* intermetallic CrCoNi₂ (I4̄m2): DFT-r2SCAN Re(ε) at 633 nm -4.2, ε″(633 nm) 34
* intermetallic TaCu₅Au₄ (P4/mmm): DFT-r2SCAN electronic density of states at the Fermi level N(EF) 0.36 per eV per atom
* actinium nickel bromide Ac₂Ni₂Br (R3̄m): r2SCAN+rVV10 imaginary dielectric function ε2 (interband only) at 3 eV 9.6, imaginary dielectric function ε2 (interband only) at 5 eV 4.5
* C17H12Mn2O5 (Pmn21): DFT-HSE06 calculated electronic band gap 3.21 eV